harmonic transition-state theory on rev-vdW-DF2 predicts that the reaction Mo(N(CH3)2)4* → Mo(N(CH3)2)3* + N(CH3)2* on Mo(110) precovered with 5.7 CH3 per nm² (1.75 nm² cell) (remark: this method missed its lab check on clean surfaces' barriers; may be too fast, as any rise to the separated fragments isn't counted) has a log₁₀ of the forward rate constant kf (s⁻¹) at 200 °C of 7.1, a log₁₀ of the forward rate constant kf (s⁻¹) at 300 °C of 8.0 and a log₁₀ of the forward rate constant kf (s⁻¹) at 400 °C of 8.7.